Computed values

## RuAs₂(001)/ZnO(101̄0) interface
r2SCAN+rVV10 with HSE06 band edges results
hole barrier from RuAs₂ into ZnO: 2.04 eV
electron barrier from ZnO into RuAs₂: 0.512 eV

## RbCl(100)/Ca₄Sb₂O(001) interface
r2SCAN+rVV10 with HSE06 band edges results
hole barrier from RbCl into Ca₄Sb₂O: -4.79 eV
electron barrier from Ca₄Sb₂O into RbCl: 0.133 eV

## Ba₂In₂O₅(100)/InGaSb₂(112) [zincblende (110)] interface
r2SCAN+rVV10 with HSE06 band edges results
hole barrier from Ba₂In₂O₅ into InGaSb₂: -1.89 eV
electron barrier from InGaSb₂ into Ba₂In₂O₅: 0.173 eV

## SnS₂(0001)/SrZn₂P₂(0001) interface
r2SCAN+rVV10 with HSE06 band edges results
hole barrier from SnS₂ into SrZn₂P₂: -1.92 eV
electron barrier from SrZn₂P₂ into SnS₂: -1.08 eV

## Y₂S₃(101̄)/Ag₂ZnSiS₄(010) interface
r2SCAN+rVV10 with HSE06 band edges results
hole barrier from Y₂S₃ into Ag₂ZnSiS₄: 0.709 eV
electron barrier from Ag₂ZnSiS₄ into Y₂S₃: 0.0713 eV

## P42/nmc HfO2(001) on R-3m NaLuS2(10-14)
r2SCAN+rVV10 with HSE06 band edges results
hole barrier from HfO₂ into NaLuS₂: -3.01 eV
electron barrier from NaLuS₂ into HfO₂: 0.0422 eV

## Na₂Te(110)/rhombohedral Al₂O₃(011̄2) interface
r2SCAN+rVV10 with HSE06 band edges results
hole barrier from Na₂Te into Al₂O₃: 3.03 eV
electron barrier from Al₂O₃ into Na₂Te: -2.45 eV

## Mg₂PN₃(100)/LaGaO₃(110) interface
r2SCAN+rVV10 with HSE06 band edges results
hole barrier from Mg₂PN₃ into LaGaO₃: 2.81 eV
electron barrier from LaGaO₃ into Mg₂PN₃: 2.45 eV